Simulation summary

* triclinic HfS2Cl2 [P-1]: r2SCAN+D3(BJ) hole effective mass m_h* harmonically averaged over directions 2.353 m_e, highest phonon frequency at q = 0 for the cell used in the calculation 553.7 cm⁻¹
* tetragonal CuAl3P2Se2 [P-4m2]: DFT-PBEsol hole effective mass m_h* harmonically averaged over directions 0.510 m_e, Hill-averaged shear modulus G_H 35.50 GPa, Young's modulus (Voigt–Reuss–Hill average) 92.68 GPa, elastic tensor component C11 137.1 GPa, elastic tensor component C12 38.50 GPa
* tetragonal YScV2O8 [I-4]: DFT-PBEsol (remark: doubtful) hole effective mass m_h* harmonically averaged over directions 1.862 m_e
* trigonal RbKAgRhH6 [P3m1]: DFT-PBEsol (remark: doubtful) hole effective mass m_h* harmonically averaged over directions 1.245 m_e
* Cd3ZnSTe3 [P3m1]: DFT-r2SCAN hole effective mass m_h* harmonically averaged over directions 0.260 m_e
* tetragonal YScGa2N4 [P4mm]: DFT (LDA) (remark: doubtful) hole effective mass m_h* harmonically averaged over directions 0.377 m_e
* triclinic PCl3 [P-1]: r2SCAN+D3(BJ) (remark: doubtful) hole effective mass m_h* harmonically averaged over directions 1.804 m_e
* rhombohedral BaAs2B2O7 [R32]: AM05 hole effective mass m_h* harmonically averaged over directions 1.323 m_e
* Cd2Sn2As2PSb [C2]: DFT-HSE06 hole effective mass m_h* harmonically averaged over directions 0.067 m_e, energy relative to the composition-weighted average of Cd2Sn2As3Sb and Cd2Sn2P3Sb in their C2 forms -3.458 meV per atom
* tetragonal In2GaAlS4 [I-4]: DFT-PBEsol hole effective mass m_h* harmonically averaged over directions 0.477 m_e
* triclinic AuPbAsO4 [P-1]: DFT-PBEsol (remark: doubtful: two programs disagree under PBEsol) hole effective mass m_h* harmonically averaged over directions 1.851 m_e
* trigonal Ba2CaSb2 [P-3m1]: vdW-DF-cx hole effective mass m_h* harmonically averaged over directions 0.255 m_e, Hill-averaged shear modulus G_H 7.45 GPa, Young's modulus (Voigt–Reuss–Hill average) 20.62 GPa, elastic tensor component C11 40.29 GPa, elastic tensor component C12 29.62 GPa
* rhombohedral Mg2AlBiO6 [R3]: DFT-r2SCAN (remark: doubtful) hole effective mass m_h* harmonically averaged over directions 1.936 m_e
* tetragonal LiIn2AsTe2 [I-4m2]: r2SCAN+D4 hole effective mass m_h* harmonically averaged over directions 0.275 m_e
* Ag3Sb11 [Cm]: DFT-r2SCAN (remark: doubtful) hole effective mass m_h* harmonically averaged over directions 0.526 m_e
* MgPtO3 [Cmcm]: DFT-PBEsol (remark: doubtful) hole effective mass m_h* harmonically averaged over directions 1.785 m_e
* monoclinic Y4Te3Se3S [C2]: DFT (LDA) (remark: doubtful) hole effective mass m_h* harmonically averaged over directions 0.342 m_e
* trigonal CaBiAsO6 [P312]: TASK hole effective mass m_h* harmonically averaged over directions 3.984 m_e
* SrYCuS3 [Cmcm]: DFT-r2SCAN hole effective mass m_h* harmonically averaged over directions 0.704 m_e
* AgGaP2Se5S [P1]: HSE06+D3(BJ) hole effective mass m_h* harmonically averaged over directions 0.591 m_e, Hill-averaged shear modulus G_H 19.95 GPa, Young's modulus (Voigt–Reuss–Hill average) 50.61 GPa, highest phonon frequency at q = 0 for the cell used in the calculation 553.3 cm⁻¹, energy relative to the composition-weighted average of AgGaP2S6 and AgGaP2Se6 in their C2 forms 1.777 meV per atom, ν (Hill average) 0.269
* rhombohedral Sr2AgO2Cl [R-3m]: EV93 (remark: doubtful) hole effective mass m_h* harmonically averaged over directions 6.027 m_e
* triclinic Mg2ZnCd3Se6 [P1]: DFT-PBEsol hole effective mass m_h* harmonically averaged over directions 0.345 m_e, Hill-averaged shear modulus G_H 16.19 GPa, Young's modulus (Voigt–Reuss–Hill average) 43.99 GPa, highest phonon frequency at q = 0 for the cell used in the calculation 281.5 cm⁻¹, energy relative to the composition-weighted average of MgZn2Se3 and MgCd2Se3 in their Cmc21 forms 2.665 meV per atom, ν (Hill average) 0.359
* tetragonal Li2ScGaSe4 [I-4]: DFT-r2SCAN (remark: doubtful) hole effective mass m_h* harmonically averaged over directions 1.449 m_e
* tetragonal SrCaSF2 [I4mm], 1/1 superlattice: DFT-PBEsol (remark: doubtful) hole effective mass m_h* harmonically averaged over directions 0.975 m_e
* BaO4I2 [Ccce]: SOGGA hole effective mass m_h* harmonically averaged over directions 1.187 m_e
* trigonal Ti2SnO6 [P-31m]: WC hole effective mass m_h* harmonically averaged over directions 1.234 m_e
* monoclinic Pb4Hg2Se4TeS [Cm]: DFT-r2SCAN (remark: doubtful: the gap is so narrow that the bands may be inverted) hole effective mass m_h* harmonically averaged over directions 0.369 m_e
* triclinic Al7P4Sb2As [P1]: BEEF-vdW hole effective mass m_h* harmonically averaged over directions 0.375 m_e, energy relative to the composition-weighted average of Al7P4Sb3 and Al7P4As3 in their R3 forms 5.402 meV per atom
* KNa2N9 [C2/m]: DFT-r2SCAN hole effective mass m_h* harmonically averaged over directions 2.354 m_e, highest phonon frequency at q = 0 for the cell used in the calculation 2175 cm⁻¹, energy relative to the composition-weighted average of KN3 and NaN3 in their R-3m forms 4.313 meV per atom
* orthorhombic LiLu2O3H [Immm]: DFT-r2SCAN hole effective mass m_h* harmonically averaged over directions 0.803 m_e, Hill-averaged shear modulus G_H 115.2 GPa, Young's modulus (Voigt–Reuss–Hill average) 281.1 GPa, ν (Hill average) 0.220, v_L (polycrystal) 5.695 km s⁻¹
* tetragonal Ga2Al2B3As7 [I-4m2]: DFT-PBEsol hole effective mass m_h* harmonically averaged over directions 0.188 m_e, Hill-averaged shear modulus G_H 58.39 GPa, Young's modulus (Voigt–Reuss–Hill average) 144.4 GPa, elastic tensor component C11 176.9 GPa, elastic tensor component C12 29.07 GPa
* monoclinic CsTaOBr2Cl2 [C2]: r2SCAN+D3(BJ)-ATM (remark: doubtful) hole effective mass m_h* harmonically averaged over directions 1.369 m_e